Compound & Space group & Method & Remark & net magnetisation with non-collinear spins allowed [μB per formula unit] \\
\hline
FeAl$_3$N$_4$ (iron aluminum nitride) & #111 & r2SCAN, by a search for non-collinear orders & - & 0.24 \\
ErMn$_2$Ge$_2$ (erbium manganese germanide) & #139 & r2SCAN, by a search for non-collinear orders & 4f moments left out & 4.58 \\